Calculated properties

[ωB97M-V/C-PCM//B3LYP-D4] solution-phase reaction H3PO4 + Zr(OH)3(NH2) → NH3 + Zr(OH)3(OP(O)(OH)2) with water as the solvent, un-ionized molecules at 1 M in pure water, without explicit solvation (remark: checked against only a few measurements): ΔG of reaction (25 °C) = -90.2 kJ mol⁻¹
[DLPNO-CCSD(T)/CBS//B3LYP-D4 plus ωB97M-V/SMD solvation] aqueous-phase reaction between H2O and GeH2(OH)(GeH3) forming GeH4 and GeH2(OH)2, un-ionized molecules at 1 M in pure water, without explicit solvation (remark: checked against only a few measurements): ΔG of reaction (25 °C) = -14.8 kJ mol⁻¹
[ωB97M-V/SMD//B3LYP-D4] aqueous-phase reaction between HF and Ge(OH)3(OGeH3) forming GeH3(OH) and GeF(OH)3, un-ionized molecules at 1 M in pure water, without explicit solvation (remark: checked against only a few measurements; the continuum hydrates HF too weakly): ΔG of reaction (25 °C) = -23.3 kJ mol⁻¹, ΔrE (electronic) = -16.6 kJ mol⁻¹
[ωB97M-V/C-PCM//B3LYP-D4] aqueous reaction H2SO4 + Ga(OH)2(NHGa(OH)2(H2O))(H2O) → S(O)2(OH)(OGa(OH)2(H2O)) + Ga(OH)2(NH2)(H2O), un-ionized molecules at 1 M in pure water, without explicit solvation (remark: checked against only a few measurements): ΔG of reaction (25 °C) = -44.1 kJ mol⁻¹
[ωB97M-V/SMD//B3LYP-D4] aqueous process that converts HF + In(OH)2(NHIn(OH)2(H2O))(H2O) to In(OH)2(NH2)(H2O) + InF(OH)2(H2O), un-ionized molecules at 1 M in pure water, without explicit solvation (remark: checked against only a few measurements; the continuum hydrates HF too weakly): ΔG of reaction (25 °C) = -48.1 kJ mol⁻¹, ΔrE (electronic) = -21.3 kJ mol⁻¹
[ωB97M-V/C-PCM//B3LYP-D4] aqueous-phase reaction between H2O and SiF(OH)2(CH2SiH3) forming SiH3(CH3) and SiF(OH)3, un-ionized molecules at 1 M in pure water, without explicit solvation (remark: checked against only a few measurements): ΔG of reaction (25 °C) = -96.8 kJ mol⁻¹
[ωB97M-V/SMD//B3LYP-D4] aqueous-phase reaction between NH2OH and Si2H6 forming SiH3(ONH2) and SiH4, un-ionized molecules at 1 M in pure water, without explicit solvation (remark: checked against only a few measurements): ΔG of reaction (25 °C) = -74.4 kJ mol⁻¹, ΔrE (electronic) = -71.8 kJ mol⁻¹
[r2SCAN-D4/SMD//B3LYP-D4] the aqueous reaction HF + H6O9Si3 (SMILES O[Si]1(O)O[Si](O)(O)O[Si](O)(O)O1) → Si(OH)3(OSi(OH)2(OSiF(OH)2)), undissociated molecules at 1 mol/L in pure water, no explicit solvent (remark: checked against only a few measurements; the continuum hydrates HF too weakly): ΔG of reaction (25 °C) = -23.5 kJ mol⁻¹
[ωB97M-V/SMD//B3LYP-D4] aqueous-phase reaction between NH2OH and Si(OH)(SiH3)3 forming Si(OH)(ONH2)(SiH3)2 and SiH4, un-ionized molecules at 1 M in pure water, without explicit solvation (remark: checked against only a few measurements): ΔG of reaction (25 °C) = -92.2 kJ mol⁻¹, ΔrE (electronic) = -88.9 kJ mol⁻¹
[r2SCAN-D4/SMD//B3LYP-D4] aqueous-phase reaction between HCl and Al(OH)2(SbH2)(H2O) forming AlCl(OH)2(H2O) and SbH3, un-ionized molecules at 1 M in pure water, without explicit solvation (remark: checked against only a few measurements): ΔG of reaction (25 °C) = -124.9 kJ mol⁻¹
[DLPNO-CCSD(T)/CBS//B3LYP-D4 plus ωB97M-V/SMD solvation] aqueous reaction Si(OH)2(OSiH3)(C(CH3)3) + HF → SiF(OH)2(C(CH3)3) + SiH3(OH), un-ionized molecules at 1 M in pure water, without explicit solvation (remark: checked against only a few measurements; the continuum hydrates HF too weakly): ΔG of reaction (25 °C) = -32.5 kJ mol⁻¹
[PBE0-D3(BJ)/SMD//B3LYP-D4] process HF + Si(OH)3(OP(O)(OH)2) → P(O)F(OH)2 + Si(OH)4 in the aqueous phase, un-ionized molecules at 1 M in pure water, without explicit solvation (remark: checked against only a few measurements; the continuum hydrates HF too weakly): ΔG of reaction (25 °C) = -13.6 kJ mol⁻¹